First-principles data

compound; space group; case; theory; remark; result
Ga₃BN₃As; P3m1; -; DFT-r2SCAN; -; atomic volume 12.0 Å^3/atom
MgScZr; P4/nmm; -; MACE-MPA-0 (machine-learned potential); -; bulk modulus K 48 GPa
CoAgGaSe2S; P1; -; PET-OMat-S (machine-learned potential); "not the ground state; without LO-TO splitting"; highest optical phonon frequency at Γ 334 cm⁻¹
Mg3BN3; P63/mmc; -1.5% uniaxial strain along [1-100]; DFT-PBEsol; doubtful; "mean high-frequency relative permittivity 4.222; long-wavelength refractive index n_∞ averaged over polarisation directions 2.055"